amorphous In2O3, interstitial H (charge -1) / r2SCAN (remark: not checked against measurements; a learned potential made the glass; with the core hole its sign may differ; some sites aren't minima in HSE06; some sites include a lasting rearrangement of the glass; most sites probably have a lower form) / scatter (1σ) of the initial-state O 1s binding-energy shift (among 28 sites, each averaged over the O within 4 Å of the defect, relative to the same atoms without it) 0.06 eV